crystal, symmetry, system, theory, remark, result
bixbyite indium oxide, Ia3̄, "oxygen-hydrogen pair (Oᵢ–Hᵢ), spin magnetic moments of 1 and 0 μB in charge states 0 and -1, respectively", HISS, one charge is never the lowest (negative U); the host also self-traps holes; such values missed their lab check, vertical emission energy for radiative hole capture at charge state -1 0.68 eV
4H-silicon carbide, -, "complex formed by a silicon vacancy defect and vanadium at the silicon position, at the h site of Si and the k site of Si, spin moment 1 μB in charge state 0 and 2 μB in charge state -1", DD-r2SCAN, the same atoms are lower as another defect; the spin is unsure; may be a broken-symmetry spin state; such values missed their lab check, vertical emission energy for radiative electron capture at charge state 0 1.46 eV; vertical absorption energy for exciting an electron from the defect at charge -1 to the conduction band 2.00 eV; vertical emission energy for radiative hole capture at charge state -1 1.51 eV; vertical photoionization energy for hole emission from charge state 0 2.04 eV
rhombohedral lanthanum aluminate, -, "nitrogen at the oxygen position, spin magnetic moments of 2 and 1 μB in charge states +1 and 0, respectively", HISS, one charge is never the lowest (negative U); the spin is unsure; such values missed their lab check, vertical emission energy for radiative electron capture at charge state +1 3.17 eV; vertical absorption energy for exciting an electron from the defect at charge 0 to the conduction band 5.50 eV; vertical emission energy for radiative hole capture at charge state 0 0.66 eV; vertical photoionization energy for hole emission from charge state +1 2.99 eV
A-lanthanum oxide, -, "carbon at the oxygen position, spin-polarized, total moment 0 μB at charge state +6 and 1 μB at charge state +5, not the lowest-energy structure but a metastable one at charge state +6", HSE, one charge is never the lowest (negative U); an unsure charge correction; such energies were too low in their lab check, vertical emission energy for radiative electron capture at charge state +6 0.79 eV; vertical absorption energy for exciting an electron from the defect at charge +5 to the conduction band 4.54 eV